Calculated properties

Calculations on the band of the C-H stretch of CH bonded to two C and Hf (5 modes per cell) at the reacting site after the step Si-H* + HfCp(NMe2)3 → Si-Hf(C5H5)(NMe2)2* + HNMe2 on Si(100)-(2×1)-H phase with all dimers doubly occupied as H–Si–Si–H (simulation cell of 1.2 nm²) with DFT-PBEsol (remark: not checked against measurements; the product may have lower forms) yield an infrared intensity per cell for polarization perpendicular to the surface of 1.9 km/mol.

Calculations on the band of the Si-O stretch of O bonded to Hf and Si (mixed with the bend of OH bonded to Hf and Si; one mode per cell) at the reacting site after the step O-HfCl3* + N2H4 → O-HfCl2(NHNH2)* + HCl (earlier: HfCl4 binds at O-H and loses Cl as HCl) on Q³ α-cristobalite SiO$_{2}$(101) surface (4.9 SiOH nm⁻²) (simulation cell of 1.6 nm²) with DFT-PBEsol (remark: not checked against measurements; the product may have lower forms; rough, from few k-points) yield an infrared intensity per cell, sum of the two in-plane polarizations of 340 km/mol.

With DFT-PBEsol, we obtain for the band of the in-plane vibration of H bonded to three Mo (mixed with the up-and-down vibration of H bonded to three Mo; 2 modes per cell) at the reacting site after the step EtSH → SEt* + H* (EtSH dissociates at a bond to H) on bare Mo(110) (1.1 nm² cell) (remark: not checked against measurements; the product may have lower forms) an infrared intensity per cell for polarization perpendicular to the surface of 0.2 km/mol.

Calculations on the band of the bend of NH bonded to Al and Hf (the higher in wavenumber of 2 such; one mode per cell) at the reacting site after the step N-H* + Hf(NEtMe)4 → N-Hf(NEtMe)3* + HNEtMe on (NH$_{2}$ + H)/AlN(10$\bar{1}$0) at full coverage (one NH$_{2}$ atop each surface Al, one H atop each surface N) (simulation cell of 0.9 nm²) with DFT-PBEsol (remark: not checked against measurements; the product may have lower forms) yield an infrared intensity per cell for polarization perpendicular to the surface of 65 km/mol.

Calculations on the band of the symmetric Mo-F stretch of F bonded to Mo (mixed with the bend of OH bonded to two Al; one mode per cell) at the reacting site after the step O-MoF5* + H2O → O-MoF4(OH)* + HF (earlier: MoF6 binds at O-H and loses F as HF) on hydroxyl-terminated α-Al$_{2}$O$_{3}$(0001) (15.3 μ-OH/nm²) (simulation cell of 1.4 nm²) with DFT-PBEsol (remark: not checked against measurements; the product may have lower forms; less sure, as it couples to atoms that were held) yield an infrared intensity per cell for polarization perpendicular to the surface of 52 km/mol.

Calculations on the band of the Ge-O stretch of O bonded to Ge and Si (mixed with the Si-O stretch of O bonded to Ge and Si; one mode per cell) at the reacting site after the step O-H* + SiMe3(NMe2) → O-SiMe3* + HNMe2 on 2×1-reconstructed (100) face of germanium with each row consisting of identically oriented OH–Ge–Ge–H dimers (simulation cell of 1.3 nm²) with DFT-PBEsol (remark: not checked against measurements; the product may have lower forms; rough, from few k-points) yield an infrared intensity per cell, sum of the two in-plane polarizations of 83 km/mol.

Calculations on the band of the rock of NH2 bonded to Si (the 3rd highest in wavenumber of 3 such; one mode per cell) at the reacting site after the step N-H* + Hf(NMe2)4 → N-Hf(NMe2)3* + HNMe2 on β-phase Si$_{3}$N$_{4}$ (0001) surface with areal densities of 6.0 NH$_{2}$/nm² and 6.0 NH/nm² (simulation cell of 1.5 nm²) with DFT-PBEsol (remark: not checked against measurements; the product may have lower forms; less sure, as it couples to atoms that were held) yield an infrared intensity per cell for polarization perpendicular to the surface of 0.1 km/mol.

With rev-vdW-DF2, we obtain for the band of the antisymmetric stretch of H bonded to two Si (one mode per cell) at the reacting site after the step Si2H6(g) → Si2H5* + H* (at the two atoms of one dimer (bare Si and bare Si)) on clean Si0.75Ge0.25(001)-2×1 (2.4 nm² cell) (remark: not checked against measurements; the product may have lower forms) an infrared intensity per cell for polarization perpendicular to the surface of 78 km/mol.

With rev-vdW-DF2, we obtain for the band of the antisymmetric C-O stretch of O bonded to C and Hf (one mode per cell) at the reacting site after the step OH* + CF3COOH → O2CCF3* + H2O on hydroxylated monoclinic HfO$_{2}$($\bar{1}$11) slab carrying 2.3 bridging and 2.3 terminal OH groups per square nanometer (simulation cell of 1.3 nm²) (remark: not checked against measurements; the product may have lower forms) an infrared intensity per cell for polarization perpendicular to the surface of 0.1 km/mol.

With rev-vdW-DF2, we obtain for the band of the O-H stretch of OH bonded to two Zn (the higher in wavenumber of 2 such; one mode per cell) on amorphous InGaZnO$_{4}$ with a surface OH density of 6.9 nm⁻² (simulation cell of 1.2 nm²) (remark: not checked against measurements; one small patch, and a learned potential made the glass) an infrared intensity per cell for polarization perpendicular to the surface of 15 km/mol.